[DFT-r2SCAN] orthorhombic Ag2(NO3)Br (space group #62): r²SCAN energy gap without spin-orbit interaction = 2.07 eV